Simulation summary

formula, case, method, remark, energy barrier for polarization reversal [meV per 4-atom cell]
"SnS-type monolayer of Si2SSe (Si and S above, Si and Se below)", homogeneous polarization reversal with the lattice held fixed, DFT-LDA, "not checked against measurements; the gap closes away from the polar form, so it's sensitive to the k-mesh", 173.27
"2D PbSnTe2 (SnS prototype), top Sn+Te, bottom Pb+Te", homogeneous polarization reversal with the lattice held fixed, r2SCAN meta-GGA, not checked against measurements, 8.28